At the r²SCAN level, the cesium silver tin chloride CsAgSnCl6 (P312, trigonal) shows an electron effective mass m* of 1.24 mₑ.
According to rev-vdW-DF2, the tin zinc sulfide SnZnS2 (R3m, rhombohedral) has a C13 of 8.86 GPa, a C33 of 28.47 GPa, a C44 of 7.92 GPa and a Hill-averaged Poisson ratio of 0.264.
According to GGA-PBEsol, Nb6IrRh intermetallic (Pm-3, cubic) has a density of electronic states g(E) within roughly 0.4 eV on either side of the Fermi level of 0.834 states/eV per atom, a Voigt–Reuss–Hill shear modulus of 100.2 GPa, an aggregate Young's modulus Y (VRH) of 262.4 GPa, a max. Γ phonon freq. (computed cell) of 286.2 cm^-1, a ΔE_mix vs. Pm-3n Nb3Rh and Pm-3n Nb3Ir of 0.100 meV atom⁻¹ and a Hill-averaged Poisson ratio of 0.309.
According to r²SCAN, HgIn4As4Se (R3m, rhombohedral) has a ΔEf of -0.37 eV per atom.
According to HSE06, the vanadium tantalum oxide VTaO5 (C2/c, monoclinic) has a calculated Eg^dir of 4.021 eV.
At the GGA-PBEsol level, the strontium copper aluminum silicide SrCuAl2Si (C2, monoclinic) (remark: doubtful: it relaxed to a cell whose proportions differ from the given one's by over 8%) shows an average volume per atom of 18.9 Å³ per atom.
At the Stillinger-Weber (force field) level, CdHg4Se3Te2 (Imm2, orthorhombic) (+0.8% biaxial strain in the (001) plane) shows an elastic strain energy of 0.706 meV atom⁻¹ and an avg. in-plane stress (+ = tension) of 0.463 GPa.
According to PET-OMAD-S (machine-learned potential), tetragonal GeP has a Voigt–Reuss–Hill shear modulus of 51.85 GPa, an aggregate Young's modulus Y (VRH) of 127.8 GPa, a C11 of 197.2 GPa, a C12 of 69.63 GPa, a C13 of 19.23 GPa and a C33 of 134.8 GPa.
At the SOGGA level, Ti3Zn2Al intermetallic (P4/mmm, tetragonal) shows a ΔEf of -0.28 eV per atom.
At the GGA-PBEsol level, the zirconium titanium tin phosphide Zr3Ti3Sn2P (P-62m, hexagonal) (remark: doubtful) shows an electron-phonon resistivity at 300 K of 47.2 μΩ-cm.
According to WC, Rh3AsP (I212121, orthorhombic) has a density of electronic states g(E) within roughly 0.4 eV on either side of the Fermi level of 0.564 states/eV per atom.
At the GGA-PBEsol level, the titanium tantalum tungsten nitride TiTa2W3N6 (P3m1, trigonal) (remark: doubtful) shows a 300 K lattice-scattering resistivity in the basal plane of 143.6 μΩ-cm, a phonon contribution to the c-axis resistivity at room temperature of 1220 μΩ-cm, an electron-phonon coupling strength λ of 2.176 and a conduction-electron mean free path at room temperature of 1.102 nm.
According to PET-MAD-S 1.6+D3(BJ) (machine-learned potential), MgPbPAs (I212121) has an average volume per atom of 27.4 Å³ per atom.
At the r²SCAN level, ZrTi2Ni3Si3 (P3m1) shows a directional harmonic mean hole mass ⟨1/mh*⟩⁻¹ of 0.989 mₑ.
According to r²SCAN+SOC, SrAu2ZnSn intermetallic (I-4m2, tetragonal) has a ΔEf of -0.57 eV per atom.
According to PET-MAD-S 1.6+D3(BJ) (machine-learned potential), MgCd2S2Se (Imm2, orthorhombic) (at 3 GPa) has a softest optical mode frequency at q = 0 (negative if unstable) of 41.52 cm^-1.
At the non-SCC DFTB (tight binding) level, beta-cristobalite SiO2 (I-42d) shows a softest optical mode frequency at q = 0 (negative if unstable) of 134.9 cm^-1.
At the MS-B86bl level, Zn2CdC3N6 (C2/m, monoclinic) (remark: doubtful) shows an electron effective mass m* of 0.62 mₑ.
At the optB88-vdW level, ordered V2Se0.25S0.75 (I4mm, tetragonal) shows a density of electronic states g(E) within roughly 0.4 eV on either side of the Fermi level of 0.759 states/eV per atom.
According to HSE06, the gallium niobium oxide GaNbO4 (F-43m, cubic) has a ΔEf of -2.39 eV per atom.
According to revTPSS, ordered In0.75Ga0.25P (R-3m, rhombohedral) has a density of electronic states g(E) within roughly 0.2 eV on either side of the Fermi level of 0.517 states/eV per atom.
According to OFR2, the titanium niobium silicide Ti2NbSi2 (P4/mbm, tetragonal) (-3% uniaxial strain along [110]) has an average volume per atom of 15.0 Å³ per atom.
According to HSEsol, Pb4SeS2Te (C2/m) (remark: doubtful) has a directional harmonic mean hole mass ⟨1/mh*⟩⁻¹ of 0.117 mₑ.
At the r²SCAN level, ordered InAs0.4Sb0.6 (I-4m2, tetragonal) (remark: without LO-TO splitting) shows a top zone-centre optical mode of 204 cm^-1.